According to r²SCAN+SOC, Ag₂MgGeO₄ (I4̄) (remark: The undoped crystal's own electrons and holes change the coefficient by 10 μV/K or more up to 10¹⁸ per cm³ at 600 K and up to 10²⁰ at 900 K, and the second set's often at heavier doping and lower temperature too. Those values, of which some even have their sign reversed, hang on the gap, and on giving electrons and holes the same relaxation time. r2SCAN usually makes a gap too narrow. HSE06 gives these bands a gap of 1.93 eV) has a undoped Seebeck coefficient with scattering by density of states (600 K) of -586 μV/K and a undoped Seebeck coefficient with scattering by density of states (900 K) of -373 μV/K.
At the r²SCAN+U level, the nickel scandium tantalum oxide Ni₂ScTaO₆ (R3) shows a highest phonon frequency of 784 cm-1, a highest longitudinal phonon frequency at gamma of 784 cm-1, a mean phonon frequency of 358 cm-1, a Debye temperature of the mean phonon frequency of 687 K, a widest phonon gap of 57 cm-1 and a zero point energy of 66.6 meV/atom.
According to r²SCAN, the lanthanum bismuth oxide La₄Bi₂O₉ (P1) (remark: signs depend on the cell's orientation) has a second-harmonic coefficient (d14) of -4.49 pm/V, a second-harmonic coefficient (d11) of 3.66 pm/V, a second-harmonic coefficient (d22) of 3.37 pm/V, a second-harmonic coefficient (d23) of -2.03 pm/V, a second-harmonic coefficient (d16) of 1.60 pm/V and a second-harmonic coefficient (d33) of 1.07 pm/V.
According to r²SCAN, LaTiTaO6 (C2) has an elastic constant (C46) of -7.9 GPa.
At the HSE06+SOC level, electrons in Mg3CrN4 (Pmn21) shows a Seebeck coefficient at 900 K (doping 1e+18 per cm³) of -824 μV/K, a Seebeck coefficient at 900 K (doping 1e+19 per cm³) of -626 μV/K, a Seebeck coefficient at 900 K (doping 1e+20 per cm³) of -427 μV/K and a Seebeck coefficient at 900 K (doping 1e+21 per cm³) of -229 μV/K.
According to HSE06+SOC, holes in strontium yttrium aluminum oxide Sr₆Y₂Al₄O₁₅ (C2) (remark: The holes are so heavy that they may hop rather than move in bands, which the calculation assumes) has a Seebeck coefficient at 300 K (doping 1e+18 per cm³) of 690 μV/K, a Seebeck coefficient at 300 K (doping 1e+19 per cm³) of 492 μV/K, a Seebeck coefficient at 300 K (doping 1e+20 per cm³) of 298 μV/K and a Seebeck coefficient at 300 K (doping 1e+21 per cm³) of 129 μV/K.
At the HSE06+SOC level, holes in cadmium beryllium selenide CdBe₂Se₃ (Fdd2) shows a Seebeck coefficient at 300 K (doping 1e+18 per cm³) of 454 μV/K, a Seebeck coefficient at 300 K (doping 1e+19 per cm³) of 267 μV/K, a Seebeck coefficient at 300 K (doping 1e+20 per cm³) of 129 μV/K and a Seebeck coefficient at 300 K (doping 1e+21 per cm³) of 37 μV/K.
According to r²SCAN, Bi₃O₄Br (Pnna) has an electronic permittivity of 5.19, an ionic permittivity of 17.9, a refractive index of 2.28, a birefringence of 0.055, a reflectance below the gap of 0.152 and an electronic polarisability of 22.1 Å³ per formula unit.
According to r²SCAN+rVV10, RbPaS3 (Pm-3m) (remark: has imaginary modes) has a most imaginary phonon frequency of -30 cm-1, a highest phonon frequency of 443 cm-1 and a highest longitudinal phonon frequency at gamma of 415 cm-1.
At the r²SCAN+rVV10 level, silver dinitrate (P2₁/c) (remark: may be too low, without LO-TO splitting) shows a highest phonon frequency of 1526 cm-1.
According to r²SCAN+U and HSE06, V3(PO4)2 (P21/c) has a static permittivity of 5.3.
According to r²SCAN, alpha-copper dinitrate has a mean phonon frequency (Cu) of 191 cm-1, a mean phonon frequency (N) of 930 cm-1 and a mean phonon frequency (O) of 495 cm-1.
At the r²SCAN+rVV10 level, RbCeSe2 (R-3m) shows a rms displacement at 298 K (Rb, c) of 0.118 Å, a rms displacement at 298 K (Rb, perpendicular to c) of 0.137 Å, a rms displacement at 298 K (Ce, c) of 0.105 Å, a rms displacement at 298 K (Ce, perpendicular to c) of 0.085 Å, a rms displacement at 298 K (Se, c) of 0.104 Å and a rms displacement at 298 K (Se, perpendicular to c) of 0.099 Å.
At the r²SCAN+rVV10 level, Y₃Au₃Bi₄ intermetallic (I4̄3d) shows a vibrational free energy (50 K) of 16 meV/atom, a vibrational free energy (100 K) of 8 meV/atom, a vibrational free energy (200 K) of -23 meV/atom, a vibrational free energy (298 K) of -66 meV/atom, a vibrational free energy (600 K) of -242 meV/atom and a vibrational free energy (1000 K) of -535 meV/atom.
At the r²SCAN+U level, the zinc nickel oxide Zn₂Ni₁₁O₁₃ (Immm) shows a nearest neighbours (Ni–O) of 2.09 Å and a nearest neighbours (Zn–O) of 2.10 Å.
At the r²SCAN level, the bismuth titanium ruthenium oxide BiTiRuO₆ (P312) shows a rms displacement along one axis at 298 K (Bi) of 0.089 Å, a rms displacement along one axis at 298 K (Ti) of 0.080 Å, a rms displacement along one axis at 298 K (Ru) of 0.065 Å and a rms displacement along one axis at 298 K (O) of 0.086 Å.
At the r²SCAN level, the barium strontium oxide BaSr₂O₃ (P3̄m1) shows a band edge's slope at 300 K (valence edge at a fixed lattice) of 0.42 meV/K, a band edge's zero point shift (valence edge at a fixed lattice) of 241 meV and a band edge's shift at 300 K (valence edge at a fixed lattice) of 306 meV.
At the r²SCAN level, the strontium calcium tungsten nitride SrCa₂WN₄ (Pmn2₁) shows a static permittivity of 9.9.
At the r²SCAN level, V2O2(CN2) (P-3m1) (at 300 K) shows a median free path (heat carriers) of 14 nm, a median speed (heat carriers) of 3.7 km/s and a median lifetime (heat carriers) of 3.2 ps.
At the r²SCAN level, CaBiO3 (R3) shows a highest polar longitudinal frequency of 594 cm-1.
At the r²SCAN level, SrBi₄Si₃O₁₃ (P6₃) shows a largest longitudinal e of 1.57 C/m², a largest longitudinal d of 13.2 pC/N, a largest shear d of 11.0 pC/N, a size of hydrostatic d of 11.5 pC/N, a largest longitudinal g of 58.3 mV m/N and a largest thickness coupling k2 of 8.8 %.
According to r²SCAN+U, FeScIrO6 (P-31c) has a net moment of 0.22 μB per atom.
At the r²SCAN level, the zirconium nickel oxide Zr₃NiO (Cmcm) (600 K) (remark: metallic, and in good metals electrons carry most of the heat; by r2SCAN, their part is 11 W/(m K) at 300 K; the lattice part leaves out scattering by electrons, so may be too high) shows a lattice thermal conductivity (a) of 4.3 W/(m K), a lattice thermal conductivity (b) of 2.9 W/(m K) and a lattice thermal conductivity (c) of 3.7 W/(m K).
According to r²SCAN, TiAl3-type Pd3In (I4/mmm) (at 300 K) (remark: metallic, and in good metals electrons carry most of the heat; the lattice part leaves out scattering by electrons, so may be too high) has an electronic thermal conductivity by Wiedemann Franz at 300 K of 170 W/(m K), a lattice thermal conductivity of 6.2 W/(m K), an isotopically pure lattice thermal conductivity of 6.3 W/(m K), a lattice thermal conductivity in 100 nm grains of 5.3 W/(m K), a lattice thermal diffusivity of 2.5 mm²/s, an isochoric heat capacity of 2.50 MJ/(m³ K) and a heat capacity weighted anharmonic linewidth percent of frequency of 2.4.